We ran HSE12s on Ti3Cu (Fm-3m) and found that its bulk modulus is 112 GPa.
When Cs2HgSiSe4 (I-42m) is calculated with PET-OMat-S (machine-learned potential), the bulk modulus is 17 GPa.
When ordered K0.75Na0.25Cl (Cmmm) is calculated with optB88-vdW, the bulk modulus is 23 GPa.
We ran HSE06 on CaPtP (P63/mmc) and found that its bulk modulus is 100 GPa.
When Ba2NiAuAs2 (P-6m2) is calculated with PBEsol, the bulk modulus is 64 GPa.
When MgBiO3 (R-3) is calculated with BEEF-vdW, the bulk modulus is 110 GPa.
When BaMgZn2Ga2 (P-3m1) is calculated with PBEsol, the bulk modulus is 52 GPa.
When AgTlSnCl5F (P1) is calculated with PBEsol, the bulk modulus is 12 GPa.
We ran PBEsol on Co5In (P-62m) and found that its bulk modulus is 185 GPa.
When Ag2SiSe3 (Imm2) is calculated with PBEsol, the bulk modulus is 55 GPa.
When Sc2TaPt3 (Immm) is calculated with SevenNet-l3i5 (machine-learned potential), the bulk modulus is 165 GPa.
When LaZnAs (P3m1) is calculated with PBEsol, the bulk modulus is 68 GPa.